Compound; Symmetry; Case; Method; Result
Cd2SSe; Pmn21; neutral S-on-Se antisite, 32-atom cell, from the pure elements; MACE-MPA-0 (machine-learned potential); formation energy E_f -0.03 eV
Ag2BrCl; R-3m, no. 166; -; PBE; "a-axis length 4.054 angstrom; unit-cell edge length c 19.76 angstrom; crystallographic density Dx 5.864 g/cm³; mean nearest-neighbour distance 2.845 angstrom; minimum atomic pair distance r_min 2.828 angstrom"